double perovskite Ba2HoRuO6, neutral vacancy on the ruthenium sublattice (VRu), Ru-rich limit
functional: r²SCAN
remark: ends as Ho on Ru's site beside a vacancy of Ho
formation enthalpy: 9.18 eV

BaAgSb (P63/mmc, hexagonal), neutral vacancy on the antimony sublattice (VSb), Sb-rich limit
functional: r²SCAN+rVV10
remark: ends as Ag on Sb's site beside a vacancy of Ag
formation enthalpy: 2.92 eV

TiSnO4 (Cmmm), neutral Sn vacancy, Sn-rich
functional: r²SCAN
formation enthalpy: 9.89 eV

pentlandite-type Co8PdS8, neutral vacancy on the palladium sublattice (VPd), Pd-rich limit
functional: r²SCAN
remark: ends as Co on Pd's site beside a vacancy of Co
formation enthalpy: 0.88 eV

LaBiO4 (C2/c), neutral La vacancy, La-rich
functional: r²SCAN
remark: ends as another defect, in which one Bi atom has moved into the empty site
formation enthalpy: 12.58 eV

ordered Ti2Ga2.5Al0.5 (P4/m, tetragonal), neutral vacancy on the aluminum sublattice (VAl), Al-rich limit
functional: r²SCAN
remark: ends as Ga on Al's site, 4.8 Å from a vacancy of Ga
formation enthalpy: 1.27 eV

ZnInGaO4 (Cmcm, orthorhombic), neutral vacancy on the zinc sublattice (VZn), Zn-rich limit
functional: r²SCAN
remark: ends as another defect, in which one Ga atom has moved into the empty site
formation enthalpy: 5.55 eV

W2FeB2 (P4/mbm), neutral W vacancy, W-rich
functional: r²SCAN
formation enthalpy: 2.43 eV

Au2TiAl (Fm-3m, cubic), neutral vacancy on the aluminum sublattice (VAl), Al-rich limit
functional: r²SCAN
remark: ends as Ti on Al's site beside a vacancy of Ti
formation enthalpy: 0.85 eV

In4SnS4 (Pa-3), neutral In vacancy, site 24d at 0.03 0.57 0.73, In-rich
functional: r²SCAN+rVV10
remark: ends as Sn on In's site beside a vacancy of Sn
formation enthalpy: 3.09 eV

YScO3 (Pnma, orthorhombic), neutral vacancy on the scandium sublattice (VSc), Sc-rich limit
functional: r²SCAN
remark: ends as Y on Sc's site beside a vacancy of Y
formation enthalpy: 13.20 eV

stannite Cu2CdSnS4 (I-42m, tetragonal), neutral vacancy on the tin sublattice (VSn), Sn-rich limit
functional: r²SCAN
remark: ends as Cu on Sn's site beside a vacancy of Cu
formation enthalpy: 2.36 eV

Mn2CoSn (Imm2, orthorhombic), neutral vacancy on the cobalt sublattice (VCo), Co-rich limit
functional: r²SCAN
formation enthalpy: 0.54 eV

MoRu7 (P-6m2), neutral Mo vacancy, Mo-rich
functional: r²SCAN
remark: ends as Ru on Mo's site beside a vacancy of Ru
formation enthalpy: 3.09 eV

Ge2Sb2Se5 (P-3m1), neutral Sb vacancy, Sb-rich
functional: r²SCAN+rVV10
remark: ends as Ge on Sb's site beside a vacancy of Ge
formation enthalpy: -0.12 eV

MnFe6Ge6 (P6/mmm), neutral Fe vacancy, Fe-rich
functional: r²SCAN
remark: ends as Mn on Fe's site, 4.8 Å from a vacancy of Mn
formation enthalpy: 0.39 eV